r²SCAN predicts that the Ga vacancy plus 3 H near the interface of Al$_{2}$SiO$_{5}$ on GaN(0001) (3.5 Å deep in GaN, interface 1, Ga-face (0001) GaN/Al$_{2}$SiO$_{5}$) (remark: one site in one model; the defect moves or rebonds away from this site; includes a wider rearrangement of the stack; an unsure charge correction; its depth differs with its charge; not checked against measurements) has a binding energy (positive if bound) relative to 3 separate atoms of interstitial H 5.1 Å into the GaN (Fermi level at the VBM of GaN) of 4.70 eV.